Simulation summary

Formula	Case	Method	Remark	Result
the reaction CH3C(C)CHC(C)CH3* → CH3C(C)CH* + CH3CC* on Ru(0001) precovered with 3.9 N per nm²	1.02 nm² cell	r²SCAN+rVV10//rev-vdW-DF2	not checked against measurements; the layer rearranges into a higher form than its reference, and a lower one may exist; the search may have missed a lower arrangement of the layer	reaction energy (each species adsorbed separately) 0.77 eV
a-SiO2 with a surface OH coverage of 4.1 per nm²	reaction [C4H7O2]* + Mo(CO)6 → [C4H7O2]Mo(CO)5* + CO at a full inhibitor layer of butanoic acid (bound by nPrCOOH + OH* → C4H7O2* + H2O; 3.4 per nm²), 1.45 nm² supercell	rev-vdW-DF2//r²SCAN+rVV10	not checked against measurements; one patch of a glass that a learned potential made; the separated products may be too high; the slab has a lower form	reaction energy (from the separated reactants to the separated products) 0.46 eV
the reaction Si2H6* → SiH3SiH2* + H* on Rh(111) precovered with 9.9 Si per nm²	1.01 nm² cell	optB88-vdW//rev-vdW-DF2	not checked against measurements	reaction energy (each species adsorbed separately) -1.02 eV
the reaction C2H6* → 2 CH3* on Mo(111)	-	rev-vdW-DF2	not checked against measurements	reaction energy (each species adsorbed separately) -0.37 eV
OH/4H-SiC(0001) (one OH on every first-layer Si)	reaction OH* + BuSH → SBu* + H2O (BuSH = butanethiol), 0.98 nm² supercell	r²SCAN+rVV10	not checked against measurements; on the hexagonally stacked one of this polytype's two terraces	reaction energy (from the separated reactants to the adsorbed products) 0.51 eV; reaction energy (from the separated reactants to the separated products) 0.86 eV; desorption energy of the gaseous product 0.35 eV
splitting of CH2C(O)CC(CH)O* into co-products CH2C(O)CCO* and CH* on the (211) face of iridium	-	rev-vdW-DF2	not checked against measurements	reaction energy (each species adsorbed separately) -0.09 eV
clean Si(001)-2×1 with rebonded SB steps	reaction SiH3CH3(g) → SiH2CH3* + H* (dissociative adsorption) at the two atoms of the upper terrace's last dimer (bare Si and bare Si), 4.73 nm² cell	RPBE//r²SCAN+rVV10	not checked against measurements; the steps were kept buckled, though a level form with spins is lower in some methods	reaction energy (from the separated reactants to the product) -1.64 eV
clean W(110) surface	reaction [C4H10O3Si]H* + MoCl5 → [C4H10O3Si]MoCl4* + HCl at a full inhibitor layer of butyltrihydroxysilane (bound by Si(nBu)(OH)3 → SiC4H11O3* + ½ H2; 5.4 per nm²), less one molecule per cell,, 1.48 nm² supercell	rev-vdW-DF2//r²SCAN+rVV10	not checked against measurements; the reference layer relaxed to a lower form; the separated products may be too high	reaction energy (from the separated reactants to the separated products) -1.12 eV